Relaxed structures from a DFT study of a free-standing (101) film of 5 cation layers cut from tetragonal (P42/nmc) Hf0.5Zr0.5O2; indexed on a 3.6 × 3.6 × 5.2 Å cell, Hf and Zr in alternate planes, with 4 × (O added as a peroxide) on each face per 45 Å² cell

They can include metastable forms, forms that only their symmetry keeps from distorting, and reference structures, such as a clean host or a free molecule. Many lattices were held, and may come from another functional. Learned potentials proposed many of the starting structures, and made any amorphous part.

A film (10 Hf, 48 O and 10 Zr atoms), relaxed in r2SCAN+rVV10:
68
Lattice="7.1594 0 0 3.5797 6.2971 0 0 0 29.1" pbc="T T F"
O 2.899 1.076 6.982
O 6.474 1.08 6.979
O 2.488 4.356 7.043
O 6.078 4.36 7.041
O 0.184 0.318 7.871
O 3.761 0.317 7.883
O 5.261 3.559 7.951
O 8.833 3.553 7.954
Zr 1.878 1.471 8.682
Zr 5.455 1.473 8.678
Hf 3.594 4.63 8.702
Hf 7.176 4.631 8.704
O 3.673 2.469 9.324
O 7.249 2.452 9.336
O 5.339 5.753 9.458
O 8.928 5.755 9.461
O 3.533 4.47 10.799
O 7.111 4.47 10.792
O 1.867 1.637 10.986
O 5.416 1.636 10.997
Hf 7.225 2.542 11.583
Hf 3.643 2.559 11.596
Zr 5.394 5.681 11.611
Zr 8.987 5.693 11.621
O 3.601 0.253 12.246
O 7.194 0.292 12.178
O 5.348 3.772 12.467
O 8.933 3.766 12.461
O 7.172 2.344 13.657
O 3.595 2.359 13.679
O 5.348 5.931 13.945
O 9.004 5.955 13.926
Hf 3.591 0.453 14.508
Zr 5.377 3.647 14.542
Zr 8.939 3.611 14.526
Hf 7.177 0.514 14.576
O 7.174 4.536 14.964
O 3.559 4.483 15.193
O 1.781 1.737 15.433
O 5.447 1.762 15.435
O 3.679 0.233 16.578
O 7.191 0.306 16.684
O 5.442 4.06 16.85
O 8.839 3.944 16.899
Hf 3.544 4.649 17.43
Zr 1.747 1.632 17.519
Zr 5.325 1.552 17.463
O 3.591 2.519 17.586
Hf 7.149 4.81 17.607
O 7.035 2.483 18.191
O 8.96 6.021 18.54
O 5.566 6.138 18.546
O 1.882 2.422 19.527
O 3.942 4.288 19.463
O 7.223 4.616 19.754
O 5.141 1.97 19.913
Hf 7.172 2.603 20.345
O 7.25 0.431 20.442
Zr 5.347 5.335 20.454
Zr 8.715 6.232 20.588
Hf 3.362 2.791 20.826
O 3.08 0.663 21.031
O 9.323 4.41 21.552
O 6.783 0.948 21.751
O 6.053 3.909 21.809
O 8.641 3.161 21.932
O 4.611 4.098 22.041
O 4.004 1.023 22.121

A film (10 Hf, 48 O and 10 Zr atoms), relaxed in r2SCAN+rVV10:
68
Lattice="7.1594 0 0 3.5797 6.2971 0 0 0 29.1" pbc="T T F"
O 2.205 3.123 6.996
O 6.355 6.214 7.063
O 6.829 0.895 7.173
O 4.207 0.173 7.32
O 4.934 3.175 7.357
O 3.93 5.956 7.571
O 8.416 3.446 8.077
Zr 1.559 1.302 8.268
Hf 3.31 4.176 8.546
O 5.43 3.71 8.646
Hf 7.128 5.04 8.675
Zr 5.345 1.505 8.763
O 3.321 2.191 9.237
O 8.993 5.758 9.351
O 7.223 1.656 9.582
O 5.78 6.139 9.648
O 7.342 4.216 10.569
O 3.613 4.414 10.573
O 5.21 1.628 10.938
O 1.789 1.623 11.513
Zr 8.912 5.609 11.545
Hf 7.074 2.442 11.584
Hf 3.513 2.603 11.639
Zr 5.301 5.758 11.663
O 7.035 0.217 12.216
O 3.609 0.013 12.295
O 5.386 3.783 12.413
O 9.124 3.886 12.535
O 3.663 2.308 13.658
O 7.165 2.378 13.66
O 5.315 5.927 13.937
O 8.953 5.907 14.099
Hf 3.557 0.451 14.547
Zr 5.37 3.603 14.537
Hf 7.128 0.516 14.576
Zr 8.946 3.649 14.601
O 3.608 4.456 15.196
O 7.136 4.502 15.161
O 1.798 1.734 15.414
O 5.403 1.756 15.44
O 3.56 0.324 16.624
O 7.144 0.32 16.632
O 5.396 3.85 16.916
O 8.955 3.871 16.876
Zr 1.834 1.547 17.508
Zr 5.415 1.559 17.518
Hf 3.612 4.714 17.479
Hf 7.177 4.731 17.493
O 3.615 2.495 18.101
O 7.215 2.489 18.113
O 5.312 5.928 18.318
O 8.888 5.929 18.325
O 3.549 4.622 19.622
O 7.121 4.625 19.625
O 1.863 1.687 19.773
O 5.437 1.701 19.768
Hf 3.638 2.652 20.39
Hf 7.219 2.652 20.388
Zr 5.366 5.769 20.428
Zr 8.949 5.767 20.427
O 3.461 0.579 21.132
O 7.036 0.583 21.127
O 9.123 3.781 21.243
O 5.548 3.783 21.253
O 4.63 3.027 22.104
O 8.214 3.024 22.103
O 4.2 6.037 22.057
O 7.793 6.04 22.061

A film (10 Hf, 48 O and 10 Zr atoms), relaxed in r2SCAN+rVV10:
68
Lattice="7.1594 0 0 3.5797 6.2971 0 0 0 29.2" pbc="T T F"
O 6.906 0.779 7.026
O 6.422 6.082 7.022
O 7.869 6.203 7.279
O 6.034 3.231 7.444
O 3.943 5.813 7.449
O 3.556 2.334 7.516
Zr 1.577 1.194 8.133
O 8.612 3.419 8.087
Zr 5.443 1.445 8.574
Hf 3.197 4.236 8.601
Hf 7.142 4.757 8.57
O 5.315 3.645 8.671
O 3.385 2.023 8.969
O 9.018 5.724 9.347
O 7.267 1.604 9.482
O 5.781 6.075 9.573
O 7.33 4.242 10.642
O 3.592 4.251 10.551
O 5.232 1.659 10.83
O 1.868 1.677 11.363
Hf 7.106 2.392 11.512
Zr 8.97 5.596 11.489
Zr 5.453 5.769 11.57
Hf 3.607 2.54 11.786
O 7.13 0.181 12.113
O 3.7 0.146 12.251
O 5.395 3.799 12.427
O 9.22 3.914 12.577
O 7.224 2.357 13.605
O 3.724 2.317 13.765
O 5.431 5.999 13.932
O 8.997 5.969 14.117
Zr 5.43 3.641 14.516
Hf 3.624 0.463 14.645
Hf 7.211 0.51 14.585
Zr 9.029 3.719 14.606
O 3.684 4.539 15.068
O 7.181 4.513 15.214
O 1.896 1.806 15.468
O 5.51 1.818 15.503
O 0.177 0.279 16.633
O 3.674 0.345 16.723
O 9.073 4.107 16.893
O 5.344 3.988 16.991
Zr 1.814 1.602 17.506
Hf 7.189 4.695 17.514
Zr 5.405 1.693 17.568
Hf 3.636 4.845 17.641
O 7.251 2.565 17.673
O 3.524 2.53 18.234
O 5.458 6.082 18.595
O 9.2 6.178 18.584
O 7.579 4.343 19.529
O 5.531 2.466 19.588
O 3.713 4.665 19.793
O 1.635 2.028 19.978
Hf 3.663 2.656 20.399
O 3.745 0.486 20.498
Zr 9.004 5.39 20.501
Zr 5.214 6.286 20.641
Hf 7.011 2.841 20.887
O 6.735 0.711 21.087
O 5.811 4.46 21.609
O 3.278 0.999 21.807
O 2.552 3.968 21.86
O 5.13 3.211 21.99
O 8.268 4.155 22.09
O 7.656 1.071 22.178

A film (10 Hf, 48 O and 10 Zr atoms), relaxed in r2SCAN+rVV10:
68
Lattice="7.1594 0 0 3.5797 6.2971 0 0 0 29.5" pbc="T T F"
O 6.804 0.68 6.978
O 6.335 6.011 7
O 7.792 6.146 7.159
O 5.907 3.009 7.256
O 3.909 5.748 7.395
O 8.625 3.389 7.738
Zr 1.471 1.216 8.021
O 3.375 2.001 8.389
Hf 7.159 4.598 8.4
Zr 5.317 1.325 8.513
O 5.302 3.614 8.452
Hf 3.207 4.095 8.602
O 8.922 5.602 9.256
O 7.216 1.63 9.415
O 5.819 6.111 9.534
O 4.643 5.29 9.904
O 2.947 3.755 10.509
O 7.19 4.111 10.59
O 4.992 1.596 10.712
Zr 8.804 5.352 11.388
Hf 6.858 2.232 11.466
O 1.661 1.57 11.579
Zr 5.3 5.775 11.787
O 6.875 0.036 11.929
Hf 3.454 2.376 11.923
O 3.66 0.075 12.396
O 5.135 3.728 12.4
O 9.164 3.9 12.794
O 6.81 2.124 13.543
O 3.643 2.24 13.984
O 5.174 5.985 13.968
Zr 5.371 3.542 14.5
O 8.973 5.994 14.533
Hf 3.457 0.293 14.686
Zr 9.063 3.811 14.804
Hf 7.109 0.628 14.934
O 7.094 4.456 14.915
O 3.74 4.488 15.491
O 1.605 1.881 15.582
O 5.695 2.012 15.832
O 3.36 0.223 16.691
O 7.253 0.381 17.057
O 8.867 4.189 17.062
O 5.542 4.111 17.461
Zr 1.886 1.674 17.637
Hf 3.613 4.701 17.701
O 3.636 2.566 17.847
Zr 5.594 1.878 17.882
Hf 7.223 5.009 18.03
O 7.454 2.646 18.575
O 5.219 0.026 18.813
O 2.096 0.074 18.939
O 3.34 4.476 19.746
O 5.405 2.603 19.889
O 7.215 4.798 20.144
O 2.129 2.243 20.439
O 7.222 0.616 20.767
Hf 7.275 2.798 20.752
Zr 9.1 5.539 20.765
Zr 2.18 0.18 20.981
Hf 3.931 3.006 21.191
O 4.242 0.884 21.384
O 5.114 4.633 21.898
O 7.588 1.108 22.12
O 8.391 4.188 22.186
O 5.802 3.394 22.302
O 2.684 4.347 22.367
O 3.352 1.179 22.522
